isolated Ag adatom at the B-type step (triangular microfacet) on Ir(111) by transition-state theory on RPBE with r2SCAN+rVV10's prefactor (remark: the same calculation in r2SCAN+rVV10 missed its lab check on barriers) → per-path rate constant for hopping along the foot of the step at 25 °C 8.3e+06 s⁻¹, per-path rate constant for hopping along the foot of the step at 100 °C 9.8e+07 s⁻¹, per-path rate constant for hopping along the foot of the step at 250 °C 1.6e+09 s⁻¹, per-path rate constant for hopping along the foot of the step at 400 °C 7.7e+09 s⁻¹
single Mg adatom at an A step (with a square microfacet) of Pd(111) by transition-state theory on r2SCAN+rVV10 with PBEsol's prefactor (remark: this method missed its lab check on barriers; the slab's magnetism may be an artefact) → per-path rate constant for hopping along the foot of the step at 25 °C 3.3e+07 s⁻¹, per-path rate constant for hopping along the foot of the step at 100 °C 3.6e+08 s⁻¹, per-path rate constant for hopping along the foot of the step at 250 °C 5.6e+09 s⁻¹, per-path rate constant for hopping along the foot of the step at 400 °C 2.6e+10 s⁻¹
a single Pd adatom at a close-packed step of Pt(100) by transition-state theory on RPBE with r2SCAN+rVV10's prefactor (remark: the same calculation in r2SCAN+rVV10 missed its lab check on barriers) → per-path rate constant for hopping along the foot of the step at 25 °C 83000 s⁻¹, per-path rate constant for hopping along the foot of the step at 100 °C 2.9e+06 s⁻¹, per-path rate constant for hopping along the foot of the step at 250 °C 1.7e+08 s⁻¹, per-path rate constant for hopping along the foot of the step at 400 °C 1.6e+09 s⁻¹
a single Au adatom at a B step (with a triangular microfacet) of Os(0001) by transition-state theory on PBEsol with r2SCAN+rVV10's prefactor (remark: the same calculation in r2SCAN+rVV10 missed its lab check on barriers) → per-path rate constant for hopping along the foot of the step at 25 °C 2400 s⁻¹, per-path rate constant for hopping along the foot of the step at 100 °C 130000 s⁻¹, per-path rate constant for hopping along the foot of the step at 250 °C 1.3e+07 s⁻¹, per-path rate constant for hopping along the foot of the step at 400 °C 1.6e+08 s⁻¹
single Nb adatom at a close-packed step on the Ni(100) surface by transition-state theory on RPBE (remark: the same calculation in r2SCAN+rVV10 missed its lab check on barriers; the adatom is metastable, as it's lower once it enters or rearranges the surface) → per-path rate constant for hopping along the foot of the step at 25 °C 80000 s⁻¹, per-path rate constant for hopping along the foot of the step at 100 °C 2.7e+06 s⁻¹, per-path rate constant for hopping along the foot of the step at 250 °C 1.5e+08 s⁻¹, per-path rate constant for hopping along the foot of the step at 400 °C 1.4e+09 s⁻¹